DFT results

Crystal; Symmetry; System; Theory; Remark; Result; experimental value
Sr3V2O5F2; I4/mmm; -; PBE+U; -; maximum local spin moment 1.810 μB; -
PbSnO2; #99; +0.5% [110] uniaxial strain; rev-vdW-DF2; -; theoretical bandgap 0.76 eV; -
niobium pentoxide; #59; -; HSE06@PBE; -; theoretical bandgap 4.08 eV; Nb2O5 (amorphous): band gap = 3.4 eV
2H-aluminum phosphide; -; pressurized to 1.5 GPa; r2SCAN+D3(BJ); without LO-TO splitting; maximum zone-center phonon frequency (no LO-TO splitting) 453 cm^-1; -